At the PBEsol level, trigonal MnScCsI6 (space group P312, trigonal) (-1.5% biaxial strain in the (0001) plane) shows a unit-cell parameter a of 7.208 Å, a lattice parameter c of 8.891 Å, a calculated density of 4.127 g cm⁻³, an average distance from each atom to its closest neighbor of 2.950 Å, a shortest Mn–X distance (X in the first shell) of 2.842 Å and a maximum first-shell bond length around manganese of 2.842 Å.

According to r²SCAN, Cd5ZnSTe5 (space group P3m1) has a unit-cell parameter a of 4.496 Å, a lattice parameter c of 22.20 Å, a calculated density of 5.543 g cm⁻³ and an average distance from each atom to its closest neighbor of 2.717 Å.

At the r²SCAN level, monoclinic Sn2CoCu3Ag2 (space group Pm, monoclinic) shows a unit-cell parameter a of 4.657 Å, a unit-cell edge length b of 4.412 Å, a lattice parameter c of 5.976 Å, a calculated density of 9.505 g cm⁻³, an average distance from each atom to its closest neighbor of 2.645 Å and an angle between the a and c axes of the conventional cell of 90.69 °.

At the PBEsol level, orthorhombic VTe (space group Cmcm, orthorhombic) (+2% biaxial strain in the (001) plane) shows a unit-cell parameter a of 4.274 Å, a unit-cell edge length b of 7.331 Å, a lattice parameter c of 5.309 Å, a calculated density of 7.128 g cm⁻³, an average distance from each atom to its closest neighbor of 2.721 Å and a shortest V–X distance (X in the first shell) of 2.654 Å.

According to r²SCAN, orthorhombic Cu4AuRh (space group Pmmm, orthorhombic) (+3% biaxial strain in the (001) plane) has a unit-cell parameter a of 2.846 Å, a unit-cell edge length b of 3.492 Å, a lattice parameter c of 8.008 Å, a calculated density of 11.56 g cm⁻³, an average distance from each atom to its closest neighbor of 2.590 Å and a shortest Au–X distance (X in the first shell) of 2.671 Å.

According to r2SCAN+D3(BJ), trigonal SnZrS2Se2 (space group P3m1, trigonal) (-1.2% biaxial strain in the (0001) plane) has a unit-cell parameter a of 3.690 Å, a lattice parameter c of 12.16 Å, a calculated density of 5.002 g cm⁻³, an average distance from each atom to its closest neighbor of 2.605 Å, a shortest S–X distance (X in the first shell) of 2.554 Å and a maximum first-shell bond length around sulfur of 2.583 Å.

At the r²SCAN level, MgZn4O5 (space group Immm) shows a unit-cell parameter a of 3.016 Å, a unit-cell edge length b of 4.261 Å, a lattice parameter c of 15.07 Å, a calculated density of 6.276 g cm⁻³, an average distance from each atom to its closest neighbor of 2.122 Å and a shortest Zn–X distance (X in the first shell) of 2.129 Å.

At the r²SCAN level, hexagonal GaAlZn4O7 (space group P6_3/mmc, hexagonal) (+1.5% biaxial strain in the (0001) plane) shows a unit-cell parameter a of 3.213 Å, a lattice parameter c of 32.65 Å, a calculated density of 5.352 g cm⁻³, an average distance from each atom to its closest neighbor of 1.960 Å, a shortest Zn–X distance (X in the first shell) of 1.970 Å and a maximum first-shell bond length around zinc of 1.976 Å.